With EAM (force field), we obtain for Al2CuTi (P4/mmm) (remark: doubtful: it relaxed to a cell whose proportions differ from the given one's by over 8%) a G_VRH of 35.58 GPa, a polycrystalline Young's modulus (Hill) of 92.70 GPa, an elastic stiffness c11 of 110.8 GPa, an elastic stiffness c12 of 75.02 GPa, an elastic stiffness c13 of 59.96 GPa and an elastic stiffness c33 of 98.62 GPa.